AlVMoO7 (Pnma), (410) surface, ending in O over O and 2 O by DFT (r2SCAN) → E_surf 0.54 J/m²